Computed values

Ti2Nb3N5 in I4/mmm, (110) facet, t_film = 8.6 Å by r²SCAN -> computed energy band gap 0.00 eV
Cu5NiSe8 in F-43m by TM -> computed energy band gap 0.00 eV
MgCu2Se2, (11-20)-oriented film, thickness ≈ 8 Å, indices referred to the ordered cell by HSE12 -> computed energy band gap 2.07 eV
Hf2Mn3Ga in P63/mmc, (10-10) surface, 12.7 Å film by HSEsol -> computed energy band gap 0.00 eV
V3Cr in P4/mmm by HISS -> computed energy band gap 0.00 eV
AuGaSe2 in I-42m, (101) facet, t_film = 10.3 Å by HISS -> computed energy band gap 2.92 eV
Mo3CP in Cmcm by r2SCAN+D3(BJ)-ATM -> computed energy band gap 0.00 eV
TiTaCo2 in P4/mmm, (110) facet, t_film = 6.0 Å by HSE -> computed energy band gap 0.00 eV
Ba2AgAuAs2 in P-6m2, (11-20) surface, 4.5 Å film by r2SCAN+SOC -> computed energy band gap 0.81 eV
ZnMoF6 in R-3 by GGA-PBEsol (remark: doubtful: the gap is so narrow that the bands may be crossed or inverted) -> computed energy band gap 0.03 eV
Ti2Co3Ge in P63/mmc, (10-10) facet, t_film = 4.2 Å by HISS -> computed energy band gap 0.00 eV
GaB2As2Sb in Imm2, (100) facet, t_film = 7.1 Å by mBEEF -> computed energy band gap 0.52 eV
Ag9Cu in P4/m, (110) facet, t_film = 4.5 Å by GGA-PBEsol -> computed energy band gap 0.00 eV
MgPrGa in P-62m by GGA-PBEsol -> computed energy band gap 0.00 eV
Y3CuZn2 in P4/mmm, (101) surface, 13.2 Å film by SG4 -> computed energy band gap 0.00 eV
TiRuIrAl, (110)-oriented film, thickness ~11 Å, Tl replacing the outermost Al atoms by HISS -> computed energy band gap 0.00 eV
HfTaAu in P4/nmm by HSE -> computed energy band gap 0.00 eV
MgSc2Ni in P4/mmm, (110) surface, 6.8 Å film by HSE12s -> computed energy band gap 0.00 eV
CoFe in Pm-3m, (110) facet, t_film = 4.0 Å by LDA -> computed energy band gap 0.00 eV [lab value: bulk CoFe (phase not stated): band gap 0 eV (metallic, no gap)]
rubidium hydrogen sulfide (RbHS) in P21/m, (010) facet, t_film = 5.0 Å by evGW0@r2SCAN (remark: doubtful) -> computed energy band gap 6.75 eV
Ru6Al5P in Immm, (001) facet, t_film = 18.8 Å by HSE12s -> computed energy band gap 0.00 eV
Pd6Zn2B in Fm-3m, (111) surface, 9.1 Å film by r²SCAN -> computed energy band gap 0.00 eV
Ag4Cu in I4/m by GGA-PBEsol -> computed energy band gap 0.00 eV
dicesium cerium hexachloride (Cs2CeCl6) in Fm-3m, (111) facet, t_film = 6.1 Å by HISS -> computed energy band gap 4.04 eV